Q: What does DD-PBE0 give for oxygen vacancy in amorphous In–Si–O (In:Si = 14:1) (19 sampled electron trap sites, EF at the CBM) (remark: a learned potential made the glass; not checked against measurements)?
A: The share of sites whose stable charge is +2 is 89 % and the share of sites whose stable charge is 0 is 11 %.

Task: estimate the r2SCAN result for zirconium trialuminide (I4/mmm) (D0₂₃, [100] uniaxial tensile stress, other stress components relaxed to zero) (remark: past the first instability in r2SCAN).
Answer: volume change (at 12.5% tensile strain) 8.0 %, volume change (at 15% tensile strain) 9.6 %, volume change (at 17.5% tensile strain) 11.0 %, volume change (at 20% tensile strain) 12.5 % and volume change (at 21.2% tensile strain) 13.1 %